Task: estimate the harmonic transition-state theory on optB88-vdW//rev-vdW-DF2 result for Al(C$_{2}$H$_{5}$)$_{3}$* → Al(C$_{2}$H$_{5}$)$_{2}$* + C$_{2}$H$_{5}$* on Cl-precovered, Al-terminated Al$_{3}$Ti(110) (10.0 Cl/nm²) (slab area 1.4 × 10⁻¹⁴ cm² per cell) (remark: the same calculation in rev-vdW-DF2 missed its lab check on clean surfaces' barriers; the surface itself rearranges; the layer has a lower arrangement that the search missed; may include a further rebuilding of the surface; no saddle was found on the path; may be too fast, as any rise to the separated fragments isn't counted).
Answer: log10 of the rate constant of the forward reaction in s⁻¹ at 200 °C 7.9, log10 of the rate constant of the forward reaction in s⁻¹ at 300 °C 9.2 and log10 of the rate constant of the forward reaction in s⁻¹ at 400 °C 10.1

Task: estimate the G0W0@ωB97X-D3(BJ)//ωB97X-D3(BJ) result for gaseous Ru(vtms)(CO)4 (name: tetracarbonyl(vinyltrimethylsilane)ruthenium) (remark: not checked against measurements).
Answer: BE of occupied level 25 (levels counted from the highest, degeneracies grouped) 22.8 eV, BE of occupied level 26 (levels counted from the highest, degeneracies grouped) 23.7 eV and BE of occupied level 27 (levels counted from the highest, degeneracies grouped) 34.9 eV

Q: What does RPBE//r2SCAN+rVV10 give for the etch step (*Si)3CH + F2(g) → (*Si)2CHF + *SiF (F2 breaking the C-Si back bond) on 4H-SiC(000$\bar{1}$) surface with each topmost C atom terminated by one H atom (simulation box with 0.98 nm² in-plane area) (remark: not checked against measurements; on the hexagonally stacked one of this polytype's two terraces)?
A: The product energy relative to the separated reactants is -1.32 eV.

Q: What does optB86b-vdW on r2SCAN geometries give for Zr migration by the vacancy mechanism in HfB2 in P6/mmm (on Hf's site, paired with a vacancy of Hf) (remark: not checked against measurements; activation energies built on it missed their lab check)?
A: The migration barrier within the (001) plane is 6.52 eV, the upper-bound activation energy for migration in three dimensions is 9.07 eV and the peak energy of the highest impurity–vacancy exchange step, measured from the most strongly bound impurity–vacancy pair is 6.46 eV.

Q: What does r2SCAN on HSE06 geometries give for F on N's site next to Mn on Ga's site in wurtzite GaN in P63mc (charge +1, spin 5/2, about Cs symmetry, nucleus: Ga with 4 N at 1.91 to 1.97 Å, 3.2 Å from the atom with the most spin, mean of 2 alike)?
A: The nuclear quadrupole coupling constant (NQCC) of gallium-69 is 8.69 MHz and the spin density integrated over the atom's Voronoi cell is 0.009 electrons.

Q: What does DFT (r2SCAN) give for an ordered alloy with Mo on 1 of 16 Cu sites in Cu in Fm-3m (neutral Cu15Mo cell of symmetry Im-3m, in tension along [110], other stresses relaxed) (remark: run without spin, though a magnetic state lies lower at the highest stress)?
A: The transverse strain perpendicular to the loading direction and to [001] at 1% tensile strain is 0.2 %, the transverse strain perpendicular to the loading direction and to [001] at 2.5% tensile strain is 0.5 %, the transverse strain perpendicular to the loading direction and to [001] at 5% tensile strain is 1.2 %, the transverse strain perpendicular to the loading direction and to [001] at 6.2% tensile strain is 1.6 %, the transverse strain perpendicular to the loading direction and to [001] at 6.9% tensile strain is 1.9 % and the transverse strain perpendicular to the loading direction and to [001] at 7.5% tensile strain is 2.2 %.

Q: What does rev-vdW-DF2 give for the saddle point for C migration into the Al-terminated (100) surface of NiAl (C at 1.5 at./nm², between its strongest binding sites on the surface and within 2.15 Å below it) (remark: the saddle leads to a state with a displaced host atom)?
A: The lower of the two C vibrational frequencies perpendicular to the path (host atoms fixed) is 408 cm-1 and the C vibrational frequency (higher of two transverse modes, frozen lattice) is 577 cm-1.

Q: What does PBEsol with a finer k-mesh on r2SCAN+rVV10 geometries give for a short-circuited Mo(110)/HfO$_{2}$(001)/Mo(110) capacitor with a polar Pca2_1 film (8 cation planes thick, bcc Mo strained to fit the film, abrupt single-domain model, polarization counted from cubic fluorite, polarized from bottom to top, with one O moved from the film's outermost layer into the electrode at the top interface, one per 79 Å², neutral cell) (remark: the same calculation in r2SCAN+rVV10 missed its lab check)?
A: The energy to remove that O from the film and insert it into the electrode is 2.29 eV.